Computed values

adsorbed CF$_3$COOH on amorphous HfO$_2$ at an OH coverage of 6.7 groups per nm² (adsorbed without dissociation, 0.84/nm²) was studied in r²SCAN+rVV10 (remark: one small patch, and a learned potential made the glass; at best metastable, as a reacted form is lower in r2SCAN+rVV10; a bond of the surface opens), where its d$_{min}$(O_ads-Hf_surf) equals 2.18 Å, its d$_{min}$(C_ads-O_surf) equals 1.37 Å, its maximum change in C–O bond length upon adsorption equals 0.192 Å, its maximum change in C–F bond length upon adsorption equals 0.019 Å and its maximum change in O–H bond length upon adsorption equals -0.004 Å.